We ran LDA on ordered Ge₀.₅SiSn₀.₅C (space group P3m1, No. 156) and found that its average DOS within approximately ±0.4 eV of the Fermi level is 0.135 states/eV per atom.

We ran rev-vdW-DF2 on a bismuth substitutional on tin in TaSnSe₄ (space group P2/m, No. 10) (1 in 4) and found that its average DOS within approximately ±0.4 eV of the Fermi level is 0.344 states/eV per atom.

We ran r2SCAN on HfVO₄ (space group P2₁/c, No. 14) and found that its average DOS within approximately ±0.4 eV of the Fermi level is 0.380 states/eV per atom, its spin polarisation in the vicinity of the Fermi level is 99.96 % and its largest on-site spin moment is 0.842 μB.

We ran r2SCAN on a sulfur substitutional on nitrogen in Ti₄C₃N (space group Pm3̄m, No. 221) (1 in 4) and found that its average DOS within approximately ±0.4 eV of the Fermi level is 0.253 states/eV per atom.

We ran r2SCAN on an aluminum substitutional on tin in Ni₄AuCuSn₂ (space group R3̄m, No. 166) (1 in 8) and found that its average DOS within approximately ±0.4 eV of the Fermi level is 0.524 states/eV per atom.

When Br substituting for Te in ZrTe2 (space group P-3m1) (under -0.75% of biaxial strain in the (0001) plane, 25% Br) is calculated with r2SCAN, the average DOS within approximately ±0.4 eV of the Fermi level is 0.442 states/eV per atom.

When an indium substitutional on tungsten in HfWO₄ (space group Cmmm, No. 65) (1 in 4) is calculated with PBEsol, the average DOS within approximately ±0.4 eV of the Fermi level is 0.451 states/eV per atom.

We ran TPSS on IrRh₂Al₃ (space group C2/m, No. 12) (remark: doubtful) and found that its average DOS within approximately ±0.4 eV of the Fermi level is 0.274 states/eV per atom.

When an arsenic substitutional on phosphorus (next to 4 Si) in CuSi₂P₃ (space group P3m1, No. 156) (1 in 12) is calculated with PBE+D3, the average DOS within approximately ±0.4 eV of the Fermi level is 0.369 states/eV per atom.

When a neutral Si-on-Ge antisite (site 1 of 2) in Si2CGe (space group R3m) (32-atom cell) is calculated with LDA, the average DOS within approximately ±0.4 eV of the Fermi level is 0.206 states/eV per atom.

We ran WC on Be (space group P6₃/mmc, No. 194) and found that its average DOS within approximately ±0.4 eV of the Fermi level is 0.066 states/eV per atom.

We ran GFN1-xTB (tight binding) on an antimony substitutional on tin in ordered Sn₀.₁₂₅Ge₀.₇₅Si₀.₁₂₅ (space group P3m1, No. 156) (1 in 4) and found that its average DOS within approximately ±0.4 eV of the Fermi level is 0.144 states/eV per atom.

When neutral titanium on the aluminum site in TiAlO₃ (space group R3c, No. 161) (40-atom cell) is calculated with PBEsol, the average DOS within approximately ±0.4 eV of the Fermi level is 0.418 states/eV per atom, the spin polarisation in the vicinity of the Fermi level is 44.77 %, the net spin magnetic moment per cell is 3 μB and the largest on-site spin moment is 0.611 μB.

When VTaO4 (space group I41md) is calculated with PBE, the average DOS within approximately ±0.4 eV of the Fermi level is 0.307 states/eV per atom, the spin polarisation in the vicinity of the Fermi level is 98.37 % and the largest on-site spin moment is 2.007 μB.

We ran r2SCAN on Heusler LiPd₂Ge (space group Fm3̄m, No. 225) and found that its average DOS within approximately ±0.4 eV of the Fermi level is 0.416 states/eV per atom.

When neutral phosphorus on the niobium site in TaNb₂P₃ (space group P6̄m2, No. 187) (24-atom cell) is calculated with vdW-DF-cx, the average DOS within approximately ±0.4 eV of the Fermi level is 0.374 states/eV per atom.

When an oxygen substitutional on carbon in Si₇C (space group P4̄m2, No. 115) (1 in 4) is calculated with GFN1-xTB (tight binding), the average DOS within approximately ±0.4 eV of the Fermi level is 0.057 states/eV per atom.

When a neutral lithium interstitial in CSi₉ (space group I4̄m2, No. 119) (50-atom cell) is calculated with GFN1-xTB (tight binding), the average DOS within approximately ±0.4 eV of the Fermi level is 0.109 states/eV per atom.

When NiTi2 (space group Fm-3m) is calculated with revTPSS, the average DOS within approximately ±0.4 eV of the Fermi level is 1.545 states/eV per atom.

We ran PBE on a selenium substitutional on arsenic (next to 2 Hf and 4 Mo) in HfMoAs₂ (space group Imm2, No. 44) (1 in 18) (remark: doubtful: the average over energy may be far from the value at the Fermi level itself, and can even change the other way) and found that its average DOS within approximately ±0.4 eV of the Fermi level is 0.278 states/eV per atom.

When neutral germanium on the tin site in SnSi₃CGe₃ (space group P3m1, No. 156) (32-atom cell) is calculated with PBEsol, the average DOS within approximately ±0.4 eV of the Fermi level is 0.090 states/eV per atom.

We ran TPSS on Ag₃AsO₄ (space group P4̄3n, No. 218) (remark: doubtful) and found that its average DOS within approximately ±0.4 eV of the Fermi level is 0.089 states/eV per atom.

We ran PBEsol on a zirconium substitutional on niobium in NbMoRu₂ (space group P4/mmm, No. 123) (1 in 8) and found that its average DOS within approximately ±0.4 eV of the Fermi level is 1.054 states/eV per atom.

We ran PBE+rVV10L on a cobalt substitutional on nickel in NiAl (space group R3̄m, No. 166) (1 in 16) and found that its average DOS within approximately ±0.4 eV of the Fermi level is 0.552 states/eV per atom.